Simulation summary

Osmium incorporated on the aluminum sublattice (Os_{Al}) in aluminum nitride (net spin 1 μB at charge 0 and 2 μB at charge -1) was studied in HISS, where its generalised configuration coordinate offset ΔQ between the 0 and -1 charge states equals 1.25 amu^½ Å and its largest atom displacement on changing charge state, 0/-1 equals 0.12 angstrom.

A surface Hf atom (bonded to 7 O, and to F of the adsorbate; 3.8 Å below the adsorbate-free surface's top heavy atom) beside intact adsorbed F2 on amorphous HfO2 bearing 6.7 fluorine atoms per square nanometer (coverage 0.84 per nm²) was studied in PBEsol ΔSCF on r²SCAN+rVV10 geometries (remark: its lab check passed, but had no case like this; one small patch, and a learned potential made the glass; the surface is metastable, as it has a lower form; partly dissociated, with a bond stretched by over 18%; at best metastable, as a reacted form is lower; less sure for a transition metal in a compound), where its Hf 4f7/2 core-level shift with respect to the substrate line equals 0.53 eV.

Within ωB97M-V/SMD//B3LYP-D4, the OH⁻-induced splitting of the Zr–O bond in a water-solvated zirconium silicate cluster (Zr(OSiH3)2(OH)-OSiH3) (3 further explicit waters, etchant at 1 mol/L, hydrolysis) (remark: this method missed its lab check; the vibrations don't confirm a saddle; the metal has fewer neighbors than in many solids, so may react far more easily than its film; the metal may hold too few waters; ωB97M-V's barriers on metals are below measured ones; forms with a further bridge, which can be much lower, were left out) is found to have a ΔG‡ at 25 °C (maximum rise in G from the reactants or any prior minimum) of 53.6 kJ/mol and a log10 of the per-bond transition state theory rate in s⁻¹ at 25 °C in 1 M etchant of 3.4.

Within r²SCAN with HSE06 band edges, lithium incorporated on the germanium sublattice (Li_{Ge}) in zinc-blende GeSi (in the growth that favours it most, with chemical potentials relative to the elements of -0.6 eV for Li and 0 eV for Ge) (remark: not converged with the cell's size; not checked against measurements) is found to have a defect formation energy ΔH_D,q (q = 0, E_F = E_V) of 3.79 eV.